Computed values

[r2SCAN+rVV10] rearranged form of fluorinated α-Al2O3(1-102), with terminal F and bridging F, after adsorbing 6.6 HF per nm², 1.22 nm² surface cell (remark: a rebuilt layer, which a real surface needn't reach; from a provisional projection): initial mean ICOHP of the F–Al back bonds that survive modification, for surface F that ends up lifted and bonded to 1 added H = -4.85 eV, average ICOHP of the intact F–Al back bonds after modification for a lifted surface F atom bonded to 1 added H = -5.65 eV